Calculated properties

When a C atom occupying a La lattice site in hexagonal lanthanum sesquioxide (spin magnetic moments of 1 and 2 μB in charge states -2 and -3, respectively, metastable in charge state -2) is calculated with DD-r²SCAN (remark: one charge is never the lowest (negative U); the same atoms are lower as another defect; other motions may carry the capture; the carrier changes its orbital on the way; one vibration describes it poorly; such barriers missed their lab check, and real ones can be far lower), the nonradiative electron capture barrier in the Marcus approximation, charge state -2 before capture is 0.13 eV. We ran DD-r²SCAN on a vacancy of Ge next to a vacancy of Ge in zinc-blende SiGe [F-43m] (an ordered alloy, net spin 0 μB at charge 0 and 1 μB at charge -1) (remark: the same atoms are lower as another defect; the spin is unsure; may be a broken-symmetry spin state; such barriers missed their lab check, and real ones can be far lower) and found that its Eb (Marcus), hole capture, q = -1 is 0.07 eV. We ran DD-r²SCAN on interstitial H in rutile TiO2 [P42/mnm] (net spin 0 μB at charge +1 and 1 μB at charge 0) (remark: depends on the cell's size; the host also self-traps holes; from an extrapolated curve; such barriers missed their lab check, and real ones can be far lower) and found that its Eb (Marcus), hole capture, q = 0 is 1.64 eV. When a complex of a C atom occupying a Si lattice site and a F atom occupying an O lattice site in quartz (silicon(IV) oxide) [#154] (spin magnetic moments of 0 and 1 μB in charge states +1 and 0, respectively, metastable in charge state 0) is calculated with DFT-HSE06 (remark: other motions may carry the capture; such barriers missed their lab check, and real ones can be far lower), the nonradiative electron capture barrier in the Marcus approximation, charge state +1 before capture is 0.01 eV. When Al on Ga's site next to Be on Ga's site in wurtzite GaN [P63mc] (net spin 1 μB at charge 0 and 0 μB at charge -1) is calculated with DFT-HSE06 (remark: from an extrapolated curve; such barriers missed their lab check, and real ones can be far lower), the nonradiative electron capture barrier in the Marcus approximation, charge state 0 before capture is 0.71 eV, the Eb,p (classical, CC diagram, q = -1 before capture) is 0.09 eV and the Eb (Marcus), hole capture, q = -1 is 0.09 eV. We ran DFT-r2SCAN on a Se atom occupying an O lattice site in monoclinic zirconium(IV) oxide [#14] (O site with 4 Zr ligands, mean bond length 2.21 Å, net spin moment 0 μB when the charge is +6 and 1 μB when it is +5, metastable geometry at charge +6) (remark: it has rearranged away from the named sites; one charge is never the lowest (negative U); an unsure charge correction; the carrier changes its orbital on the way; one vibration describes it poorly; the host also self-traps holes; from an extrapolated curve; such barriers missed their lab check, and real ones can be far lower) and found that its Eb (Marcus), hole capture, q = +5 is 0.56 eV. When a C atom occupying an O lattice site in bixbyite diindium trioxide [#206] (spin magnetic moments of 1 and 0 μB in charge states +5 and +4, respectively, metastable in charge state +4) is calculated with DFT-r2SCAN (remark: it has rearranged away from the named sites; one charge is never the lowest (negative U); the same atoms are lower as another defect; an unsure charge correction; the host also self-traps holes; from an extrapolated curve; such barriers missed their lab check, and real ones can be far lower), the Eb (Marcus), hole capture, q = +4 is 0.01 eV. When a complex of a Mg atom occupying a Ga lattice site and a Ga vacancy defect in beta-gallium sesquioxide [#12] (first Ga site 4-coordinate by O, mean 1.84 Å, second Ga site 6-coordinate by O, mean 2.00 Å, spin-only moments 2 μB (charge -2) and 1 μB (charge -3), charge -2 in a higher-lying local minimum) is calculated with DFT-r2SCAN (remark: the pair isn't bound at some charges; an unsure charge correction; the host also self-traps holes; its two charges lie on unlike sites; such barriers missed their lab check, and real ones can be far lower), the Eb (Marcus), hole capture, q = -3 is 0.03 eV.